Calculated properties

Formula & Case & Functional & Remark & net Bader charge of the molybdenum atom in the ground state [e] & q$_{Bader}$(Mo) with the core hole (hole charge included) [e] \\
\hline
Mo(110)-(2×1) with 0.5 ML of O in threefold hollow sites & surface Mo atom (bonded to O and 10 Mo, and to N of the adsorbate; 1.0 Å below the adsorbate-free surface's top heavy atom) beside reacted Hf(NEt2)4 (split into C12H30HfN3 (on O) and C4H10N (on Mo)), adsorption density 0.55 nm⁻² & r2SCAN on r2SCAN+rVV10 geometries & other products may be lower & 0.65 & 0.20 \\